At the GGA-PBEsol level, hcp strontium shows a density of states within about 0.2 eV of the Fermi level of 1.367 states/eV per atom and a mean Fermi velocity of 2.519 10⁵ m/s.